First-principles data

SrPd₂In (No. 194), +1% uniaxial strain along [11-20], other dimensions held by PBEsol (remark: without LO-TO splitting) => highest phonon wavenumber at q = 0 (without LO–TO splitting) 187 cm^-1